DFT results

Within transition-state theory on HSE06-D3(BJ)//r²SCAN+rVV10, the reaction O-[C4H12NSi]* + Hf(OtBu)4 → O-Hf(OtBu)3* + [C4H12NSi]OtBu (Hf(OtBu)4 = tetrakis(tert-butoxo)hafnium) at a full inhibitor layer of bis(dimethylamino)dimethylsilane (bound by SiMe2(NMe2)2 + H* → SiC4H12N* + C2H7N; 2.1 per nm²) on amorphous SiO₂ surface bearing 4.1 OH groups per nm² (1.45 nm² surface unit cell, gas-phase pressure of 10 Pa) (remark: not checked against measurements; crowded by its periodic images; one patch of a glass that a learned potential made; the slab has a lower form; with estimated vibrations) is found to have a log10 of the net rate per site in s⁻¹, ignoring competing reactions (150 °C) of -33.6, a log10 of the net rate per site in s⁻¹, ignoring competing reactions (250 °C) of -28.4 and a log10 of the net rate per site in s⁻¹, ignoring competing reactions (350 °C) of -24.8.